Simulation summary

crystal; symmetry; system; functional; result
CoPt4; -; (10-11) slab, film thickness ~7 Å, {733}-oriented with respect to the parent cubic axes; DFT (PBEsol); WF 5.6 eV
MgCdTe2; C2/m; neutral Te vacancy (next to 4 Cd and 2 Mg), 48-atom cell; DFT-LDA; near-Fermi-level density of states (DOS, window half-width ≈ 0.4 eV) 0.132 states/eV per atom
(311) CaTl3 surface; Pm-3m; 4.3 Å thin film; DFT (PBEsol); near-Fermi-level density of states (DOS, window half-width ≈ 0.2 eV) 0.860 states/eV per atom
LaLuTa2O8; P2; -; r2SCAN meta-GGA; "calculated largest Eg near the Fermi energy 4.476 eV; calculated energy of the lowest unoccupied state relative to the highest occupied state 4.476 eV"